- low-density amorphous InGaZnO4 (5.24 g/cm³), In atom (neighbours O at 2.03, 2.08, 2.09, 2.17 and 2.36 Å; nearest metal Zn at 3.03 Å; 2.63 Å from the defect) at interstitial H (charge +1; as a hydroxyl; nearest metals Ga at 2.3 Å, Zn at 2.5 Å, In at 2.6 Å, Ga at 2.8 Å and Zn at 3.4 Å): HSE06 ΔSCF on r2SCAN geometries (remark: not checked against measurements; a learned potential made the glass; includes a lasting rearrangement of the glass; without the cell's charged background, about 0.2 eV higher per unit of positive charge) In 3d core-level shift (CLS) from the mean In binding energy in the pristine film 0.14 eV